DFT results

atomic O on MeCp-precovered (1.7 nm⁻²) Rh(211), periodic surface cell of 1.78 square nanometres
functional: rev-vdW-DF2
remark: the layer has a lower arrangement that the search missed
minimum adsorbate–surface O–Rh distance: 1.97 Å